Computed values

monoclinic Li2MnTi2S6 (space group C2/m, no. 12) / DFT (r2SCAN) / V_zz(Li): 0.017 ×10²¹ V/m² / asymmetry parameter η of the Li EFG tensor: 0.26 / Li quadrupolar coupling constant C_Q (absolute value): 0.017 MHz / highest-frequency Li NQR line: 0.009 MHz / V_zz(Mn): 1.46 ×10²¹ V/m² / asymmetry parameter η of the Mn EFG tensor: 0.90
monoclinic Ag4SiSe4 (space group Cm, no. 8) / hybrid DFT (HSE06) / computed bandgap: 0.96 eV
Fr2RaNb2O7 (space group C2/m) / DFT (r2SCAN) / m_h* (∥ a): 2.2 m0 / effective mass of holes in the b direction: 2.4 m0
rhombohedral Na4MnSn3S8 (space group R-3m, no. 166) / DFT (r2SCAN) / NN Mn–S separation: 2.61 Å / NN Sn–S separation: 2.65 Å / NN Na–S separation: 2.84 Å
Nb2GeC MAX phase (space group P63/mmc) / DFT (r2SCAN) (remark: metallic, and in good metals electrons carry most of the heat) / electronic thermal conductivity LσT at 300 K (Wiedemann–Franz): 37 W/mK / Pugh ratio (K/G): 1.91 / longitudinal wave velocity: 6.69 km/s / transverse wave speed c_T: 3.72 km/s / Debye sound velocity v_D: 4.14 km/s / Debye temperature θ_D: 507 K / minimum lattice thermal conductivity: 1.3 W/mK
Tutton salt Rb2Ni(SeO4)2·6H2O / r2SCAN+U / shear modulus μ: 9.8 GPa / Young's modulus E: 26.2 GPa / Poisson's ratio ν: 0.34 / mass density: 2.91 g/cm3 / K: 26.8 GPa / Ranganathan–Ostoja-Starzewski anisotropy index: 0.87
Y2RuPtAl4 (space group Amm2) / DFT (r2SCAN) (remark: metallic, and in good metals electrons carry most of the heat) / Pugh ratio (K/G): 2.08 / longitudinal wave velocity: 4.98 km/s / transverse wave speed c_T: 2.69 km/s / Debye sound velocity v_D: 3.01 km/s / Debye temperature θ_D: 335 K / minimum lattice thermal conductivity: 0.81 W/mK
monoclinic RbAgInF6 (space group C2, no. 5) / DFT (r2SCAN) / energy above the ground-state hull: 61 meV per atom / cohesion energy: 3.60 eV atom⁻¹ / mass density: 4.06 g/cm3
monoclinic Nd5O4(TeO3)2Cl3 (space group C2/m, no. 12) / DFT (r2SCAN) / neodymium 5d occupation number per atom: 1.2 / VBM-referenced center of mass of the occupied Nd 5d partial DOS: -2.18 eV / tellurium 5s occupation number per atom: 1.4 / VBM-referenced center of mass of the occupied Te 5s partial DOS: -8.20 eV / tellurium 5p occupation number per atom: 1.9 / VBM-referenced center of mass of the occupied Te 5p partial DOS: -4.25 eV
CaMgPt2Al (space group I-4m2) / DFT (r2SCAN) / bare intraband plasma frequency ħω_p: 5.64 eV / smallest principal Drude plasma energy ħω_p: 5.37 eV / lowest plasmon energy: 9.93 eV / −ε′/ε″ (633 nm): 0.59 / solar energy absorption of an opaque layer: 35 % / luminous transmittance T_lum for a 10 nm thin film: 38 %
monoclinic Sr2YSnO6 (space group P2_1/c, no. 14) / hybrid DFT (HSE06) / computed minimum direct band gap: 0.20 eV
BaCl2·H2O (space group Pnma) / hybrid DFT (HSE06) / computed bandgap: 6.61 eV
RbPbSbBr6 (space group P312) / r2SCAN+rVV10 / m_e* in the ab plane: 0.63 m0 / electron m* (∥ c): 1.2 m0
monoclinic zinc succinate (ZnH4C4O4) (space group C2, no. 5) / hybrid DFT (HSE06) / computed minimum direct band gap: 7.09 eV / computed band gap in the presence of spin-orbit coupling: 6.90 eV
tetragonal BiZrSi2O8 (space group I-4m2, no. 119) / DFT (r2SCAN) / Drude plasma frequency: 2.37 eV / root-mean-square Fermi velocity: 3.39 ×10⁵ m/s / ρ·λ: 32.0 ×10⁻¹⁶ Ω m² / ω_p,min: 0.29 eV / ω_p,max: 2.89 eV / product of resistivity and electron mean free path along the most favourable axis: 21.5 ×10⁻¹⁶ Ω m²
ErPt4In (space group F-43m) / DFT (r2SCAN) / indium 5p occupation number per atom: 1.9 / occupied In 5p band center relative to the Fermi level: -4.30 eV
tetragonal BaHg4 (space group I4/mmm, no. 139) / DFT (r2SCAN) / interband part of Im ε(ω) at a photon energy of 0.5 eV: 62 / interband part of Im ε(ω) at a photon energy of 0.75 eV: 27 / interband part of Im ε(ω) at a photon energy of 1 eV: 29 / interband part of Im ε(ω) at a photon energy of 1.25 eV: 32 / interband part of Im ε(ω) at a photon energy of 1.5 eV: 33 / interband part of Im ε(ω) at a photon energy of 2 eV: 20
Th6TcIn2 (space group P-62m) / DFT (r2SCAN) / average volume per atom: 29.1 Å^3/atom
Fe3Ni (space group R-3m) / DFT (r2SCAN) / first-neighbor distance r(Fe–Fe): 2.46 Å / NN Fe–Ni separation: 2.46 Å
orthorhombic copper germanium sulfide (Cu2GeS3) (space group Imm2, no. 44) / DFT (r2SCAN) / interband part of Im ε(ω) at a photon energy of 0.5 eV: 3.0 / interband part of Im ε(ω) at a photon energy of 0.75 eV: 4.7 / interband part of Im ε(ω) at a photon energy of 1 eV: 5.9 / interband part of Im ε(ω) at a photon energy of 1.25 eV: 5.7 / interband part of Im ε(ω) at a photon energy of 1.5 eV: 4.6 / interband part of Im ε(ω) at a photon energy of 2 eV: 5.2
K3CaMg2F9 (space group P-3m1) / r2SCAN+SOC / r2SCAN band gap with spin-orbit coupling: 7.85 eV
monoclinic Al2TiI6Br2 (space group C2/m, no. 12) / r2SCAN+U+rVV10 shifted to the HSE06 gap / n(0): 1.97 / high-frequency dielectric constant: 3.86 / refractive index at 589 nm: 2.03 / optical anisotropy Δn in the long-wavelength limit: 0.065 / Δn at 589 nm: 0.073 / V-number: 22
tetragonal Mn2Fe2IrPtAl2 (space group P-4m2, no. 115) / DFT (r2SCAN) / Drude plasma frequency: 2.86 eV / root-mean-square Fermi velocity: 3.29 ×10⁵ m/s / ρ·λ: 22.5 ×10⁻¹⁶ Ω m² / ω_p,min: 2.02 eV / ω_p,max: 3.20 eV / product of resistivity and electron mean free path along the most favourable axis: 18.8 ×10⁻¹⁶ Ω m²
tetragonal SrCa2Mg3 (space group P4/mmm, no. 123) / DFT (r2SCAN) / 11 component of the elastic stiffness tensor in Voigt notation: 30.6 GPa / 12 component of the elastic stiffness tensor in Voigt notation: 21.6 GPa / 13 component of the elastic stiffness tensor in Voigt notation: 20.5 GPa / 33 component of the elastic stiffness tensor in Voigt notation: 32.6 GPa / 44 component of the elastic stiffness tensor in Voigt notation: 25.0 GPa / 66 component of the elastic stiffness tensor in Voigt notation: 26.0 GPa
hexagonal ScRhSn (space group P6_3/mmc, no. 194) / DFT (r2SCAN) / average volume per atom: 18.5 Å^3/atom
rhombohedral K4CePa3N8 (space group R-3m, no. 166) / DFT (r2SCAN) / average volume per atom: 17.9 Å^3/atom
cubic Fr2TlYI6 (space group Fm-3m, no. 225) / r2SCAN+rVV10 / average volume of francium atoms by Bader partitioning: 52.3 Å³ / average volume of thallium atoms by Bader partitioning: 29.7 Å³ / average volume of yttrium atoms by Bader partitioning: 15.6 Å³ / average volume of iodine atoms by Bader partitioning: 56.4 Å³
orthorhombic Ta3Rh5 (space group Cmmm, no. 65) / DFT (r2SCAN) / 44 component of the elastic stiffness tensor in Voigt notation: 135 GPa / 55 component of the elastic stiffness tensor in Voigt notation: 119 GPa / 66 component of the elastic stiffness tensor in Voigt notation: 108 GPa
Cs3Pu3SbS8 (space group R-3m) / r2SCAN+rVV10 / cesium 5p occupation number per atom: 6.0 / occupied Cs 5p band center relative to the Fermi level: -9.20 eV / plutonium 6d occupation number per atom: 2.1 / plutonium 5f occupation number per atom: 5.2 / occupied Pu 5f band center relative to the Fermi level: -1.28 eV / antimony 5s occupation number per atom: 1.9
rhombohedral Ba6PdPt2Ag (space group R3, no. 146) / DFT (r2SCAN) / compression modulus: 24 GPa
orthorhombic MnNi5 (space group Cmmm, no. 65) / DFT (r2SCAN) / manganese 3d occupation number per atom: 5.7 / occupied Mn 3d band center relative to the Fermi level: -2.61 eV / nickel 3d occupation number per atom: 8.8 / occupied Ni 3d band center relative to the Fermi level: -2.22 eV
La2Be2SiO7 (space group P-421m) / DFT (r2SCAN) / splitting of the top two valence bands: 0.17 eV